Calculated properties

When ZnS (space group F-43m) (in shear on (111) along [11-2], other stresses relaxed) is calculated with r2SCAN, the separation of the zinc–sulfur neighbours most extended by the load when sheared to 38.5% strain is 2.411 angstrom, the separation of the zinc–sulfur neighbours most extended by the load when sheared to 42% strain is 2.425 angstrom, the separation of the zinc–sulfur neighbours most extended by the load when sheared to 45.5% strain is 2.441 angstrom, the separation of the zinc–sulfur neighbours most extended by the load when sheared to 49% strain is 2.458 angstrom, the separation of the zinc–sulfur neighbours most extended by the load when sheared to 52.5% strain is 2.479 angstrom and the separation of the zinc–sulfur neighbours most extended by the load when sheared to 56% strain is 2.498 angstrom.